DFT results

compound; space group; case; functional; remark; ionization potential [eV]
BeZnTe2; P3m1; (11-20) surface, 6.2 Å film; r2SCAN+rVV10; -; 5.78
MgS; P63mc; (10-10) surface, 6.9 Å film; r2SCAN+D3(BJ); -; 6.92
(11-20)-oriented rhombohedral RbEuS2 surface; R-3m, no. 166; 8.3 Å thick film; HISS; doubtful: this k-mesh is coarse for a metal; 5.14
(010)-oriented monoclinic BiIn3Se6 surface; P2_1/m, no. 11; 4.1 Å thick film; GGA-PBEsol; -; 5.71
rhombohedral arsenic telluride; -; ultrathin sheet, 2-layer stack; MS2; -; 4.79
rhombohedral BaBi2O4; R-3m, no. 166; ultrathin sheet, 3-layer stack; r2SCAN+D3(BJ); -; 4.67
GaMoO4F; P4/nmm; (001) surface, 8.0 Å film; SCAN+rVV10; -; 8.35
(110)-oriented monoclinic Ba2Nb2O7 surface; C2/m, no. 12; 12.4 Å thick film; HSE; -; 7.11